Simulation summary

formula  space group  theory  result
cubic Ga$_{2}$Sc$_{6}$N  Fm-3m, No. 225  DFT (r2SCAN)  V/N 19 Å^3/atom
tetragonal In$_{3}$AsSe$_{2}$  I4/mmm, No. 139  r2SCAN+rVV10  crystal density 6.71 g/cc; decomposition energy ΔE$_{d}$ (compound minus competing phases) 77 meV per atom; energy of cohesion 3.21 eV atom⁻¹; DOS at the Fermi level 0.28 per eV per atom